First-principles data

[transition-state theory on rev-vdW-DF2//r²SCAN+rVV10 (no better than guessing on published processes)] bare Ru(0001) surface relative to amorphous HfO2 with 6.7 OH nm⁻², initial uptake of HfI4 after the inhibitor 3-hexyne (100 Pa; a layer with a one-molecule gap in each cell wherever it stays), precursor at 10 Pa (remark: this method missed its lab check on sticking probabilities; first steps on ideal surfaces, not a film's selectivity; one patch of a glass that a learned potential made; this approach missed its lab check on selectivity; uptake on HfO2 may be too high; uptake on Ru(0001) is rough): log10[uptake rate on Ru(0001) / uptake rate on HfO2] at 150 °C = -6.2, log10[uptake rate on Ru(0001) / uptake rate on HfO2] at 250 °C = -5.9, log10[uptake rate on Ru(0001) / uptake rate on HfO2] at 350 °C = -5.6